DFT results

r²SCAN+rVV10 run on AuN2Te (No. 2) finished: volume = 26 Å³ per atom
r2SCAN run on F7PSr (No. 2) finished: electrons per atom (filled shells, P 3p) = 0.8, band centre from the valence band top (filled shells, P 3p) = -6.29 eV, electrons per atom (filled shells, F 2p) = 5.6, band centre from the valence band top (filled shells, F 2p) = -2.70 eV